Computed values

Within r2SCAN+U, Sr₂NiRhO₆ in P2₁/c, monoclinic is found to have a bulk modulus of 147 GPa.
Within r2SCAN, Y₃Ga₅TiO₁₄ in P321, trigonal is found to have a bulk modulus of 156 GPa.
La₃Sc₂Se₇ in C2/m, monoclinic was studied in r2SCAN+rVV10, where its bulk modulus equals 67 GPa.
TiTaS₃ in P2₁/m, monoclinic was studied in r2SCAN, where its bulk modulus equals 90 GPa.
Within r2SCAN, AuHfN in Pmmn, orthorhombic is found to have a bulk modulus of 142 GPa.
Gd₃Sn₇ in Cmmm, orthorhombic was studied in r2SCAN, where its bulk modulus equals 62 GPa.
Within r2SCAN, TiTaAl₂ in P4/mmm, tetragonal is found to have a bulk modulus of 145 GPa.
La₂NTeF in I4̄m2, tetragonal was studied in r2SCAN, where its bulk modulus equals 68 GPa.
CuMg14CoO16 in Pmmm was studied in r2SCAN+U, where its bulk modulus equals 169 GPa.
Within r2SCAN, Mg8IrPt2 in C2/m is found to have a bulk modulus of 64 GPa.
Zn₂V₃O₈ in P1, triclinic was studied in r2SCAN+U, where its bulk modulus equals 150 GPa.
Within r2SCAN+U, perovskite TmCrO₃ is found to have a bulk modulus of 215 GPa.